First-principles data

Crystal & System & Functional & Remark & Result \\
\hline
amorphous Al2O3 with 7.2 OH per nm² & F atom (bonded to C, and to Al of the surface) of intact adsorbed CH3F, coverage 0.90 per nm² & r2SCAN+rVV10 & one small patch, and a learned potential made the glass; the surface is metastable, as it has a lower form & d_F-C 1.44 Å; interatomic distance of the F-Al bond (adsorbate to substrate) 2.04 Å; vertical distance above the highest heavy atom of the adsorbate-free surface -0.1 Å \\
clean NiAl(110) slab & F atom (bonded to C; one of 6 alike) of intact adsorbed hexafluoroacetylacetone (enol), at a coverage of 1.08/nm² & r2SCAN+rVV10 & - & d_F-C 1.34 Å; vertical distance above the highest heavy atom of the adsorbate-free surface 2.9 Å \\
clean NiSi(010) surface (indexed in Pnma with b as the shortest axis) & F atom (in CF; bonded to C) of reacted CF2 (split into CF (on Ni and Si) and F (on Si)), at a coverage of 0.89/nm² & r2SCAN+rVV10 & the thin slab distorts; the surface is metastable, as it has a lower form; other products may be lower & d_F-C 1.37 Å; vertical distance above the highest heavy atom of the adsorbate-free surface 2.3 Å \\
clean TiN(100) slab & F atom (in C4F5; bonded to C; one of 4 alike) of reacted hexafluorobutadiene (split into C4F5 (on Ti) and F (on Ti)), at a coverage of 0.86/nm² & r2SCAN+rVV10 & other products may be lower & d_F-C 1.31 Å; vertical distance above the highest heavy atom of the adsorbate-free surface 4.5 Å \\
hydrogen-passivated Si(100)-2×1 surface with a single H on every dimer atom & F atom (in CHF2; bonded to C; one of 2 alike) of reacted CF2 (turned into CHF2 (with H from the slab, on Si)), at a coverage of 0.85/nm² & r2SCAN+rVV10 & other products may be lower & d_F-C 1.38 Å; vertical distance above the highest heavy atom of the adsorbate-free surface 2.4 Å \\
O-covered Mo(110) (0.50 ML, threefold sites, 2×1) & F atom (bonded to C, and to Mo of the surface; one of 3 alike) of intact adsorbed hexafluorobutadiene, at a coverage of 0.89/nm² & r2SCAN+rVV10 & a bond of the surface opens & d_F-C 1.43 Å; interatomic distance of the F-Mo bond (adsorbate to substrate) 2.37 Å; vertical distance above the highest heavy atom of the adsorbate-free surface 1.2 Å \\
CH3-terminated amorphous SiO2 (4.1 Si-CH3 nm⁻²) & F atom (in CHF2; bonded to C; one of 2 alike) of reacted CF2 (turned into CHF2 (with H from the slab, on C)), at a coverage of 0.69/nm² & r2SCAN+rVV10 & one small patch, and a learned potential made the glass; other products may be lower & d_F-C 1.37 Å; vertical distance above the highest heavy atom of the adsorbate-free surface 0.6 Å \\
gaseous fluoromethane (CH3F) & F atom (bonded to C), isolated molecule & r2SCAN+rVV10 & - & d_F-C 1.39 Å \\
bare monoclinic ZrO2(-111) & F atom (in C5HF6O2; bonded to C; one of 6 alike) of reacted hexafluoroacetylacetone (enol) (split into C5HF6O2 (on Zr) and H (on O)), coverage 0.75 per nm² & r2SCAN+rVV10 & other products may be lower & d_F-C 1.36 Å; vertical distance above the highest heavy atom of the adsorbate-free surface 2.1 Å \\
4H-carborundum & F–B complex (F_{i}–B_{Si}), 4H host, defect with charge 0 and Cs point-group symmetry & RPBE at r2SCAN's lattice & the structure may be metastable in r2SCAN & F–C bond length at the defect 1.495 Å; B–F bond length at the defect 1.540 Å \\
Ru(0001), with a quarter layer of O in hcp hollows (2×2) & F atom (in C4F5; bonded to C, and to Ru of the surface) of reacted hexafluorobutadiene (split into F (on Ru) and C4F5 (on O and Ru)), coverage 0.99 per nm² & r2SCAN+rVV10 & other products may be lower & d_F-C 1.45 Å; interatomic distance of the F-Ru bond (adsorbate to substrate) 2.26 Å; vertical distance above the highest heavy atom of the adsorbate-free surface 1.0 Å \\
Ir(111) with one fcc-bound O atom per four top-layer Ir atoms (2×2 periodicity) & F atom (bonded to C, and to Ir of the surface) of intact adsorbed hexafluorobutadiene, at a coverage of 0.98/nm² & r2SCAN+rVV10 & at best metastable, as a reacted form is lower; a bond of the surface opens & d_F-C 1.47 Å; interatomic distance of the F-Ir bond (adsorbate to substrate) 2.33 Å; vertical distance above the highest heavy atom of the adsorbate-free surface 1.0 Å \\
bare TiSi2 (001) substrate (C54 phase) & F atom (bonded to C; one of 3 alike) of intact adsorbed CF3COOH, at a coverage of 0.64/nm² & r2SCAN+rVV10 & the thin slab distorts; the surface is metastable, as it has a lower form & d_F-C 1.34 Å; vertical distance above the highest heavy atom of the adsorbate-free surface 3.2 Å \\
clean (111) surface of rhodium & F atom (bonded to C; one of 3 alike) of intact adsorbed CF3, at a coverage of 1.01/nm² & r2SCAN+rVV10 & - & d_F-C 1.36 Å; vertical distance above the highest heavy atom of the adsorbate-free surface 2.7 Å \\
gaseous trifluoromethane (CHF3) & F atom (bonded to C; one of 3 alike), isolated molecule & r2SCAN+rVV10 & - & d_F-C 1.34 Å \\
amorphous HfO2 with 6.7 OH groups/nm² & F atom (in C5HF6O2; bonded to C; one of 6 alike) of reacted hexafluoroacetylacetone (enol) (split into C5HF6O2 (on Hf) and H (on O)), at a coverage of 0.84/nm² & r2SCAN+rVV10 & one small patch, and a learned potential made the glass; other products may be lower & d_F-C 1.35 Å; vertical distance above the highest heavy atom of the adsorbate-free surface 0.5 Å \\
clean (111) surface of copper & F atom (bonded to C; one of 3 alike) of intact adsorbed CF3COOH, at a coverage of 1.14/nm² & r2SCAN+rVV10 & - & d_F-C 1.34 Å; vertical distance above the highest heavy atom of the adsorbate-free surface 5.1 Å \\